Simulation summary

r2SCAN+D4 run on cristobalite SiO₂ [No. 92] finished: formation energy = -3.07 eV/atom [experiment: formation enthalpy = -907.8 kJ/mol (alpha cristobalite, 298 K)]
GGA-PBEsol run on ordered Sn₀.₂₅Si₀.₇₅C [No. 156], +3% (0001) biaxial strain, out-of-plane dimension fixed finished: mean distance to the nearest neighbour = 1.929 Å, shortest distance from Si to its first shell of neighbours = 1.868 Å, longest distance from Si to its first shell of neighbours = 1.994 Å
EAM (force field) run on TiCoNi₂Al₂ [No. 38] (remark: doubtful: it relaxed to a cell whose proportions differ from the given one's by over 8%) finished: volume = 13.6 Å³/atom
GGA-PBE run on ordered Mg₀.₂Cd₀.₄Zn₀.₄O [No. 12], -2.25% [100] uniaxial strain, lateral dimensions fixed finished: electron effective mass = 0.16 m_e